Tutton's salt Rb$_{2}$Fe(SO$_{4}$)$_{2}$·6H$_{2}$O by r2SCAN+U → electric field gradient V$_{zz}$ at S -0.70 ×10²¹ V/m², EFG asymmetry parameter η at the S site 0.48, magnitude of the S quadrupole coupling constant 1.18 MHz, highest nuclear quadrupole resonance frequency of sulfur 0.611 MHz
monoclinic Ga3 La1 in C2/m by r2SCAN meta-GGA → perceptual lightness L* 80, CIELAB a* (+ red, − green) 0.00, b* value -1, chroma C* 1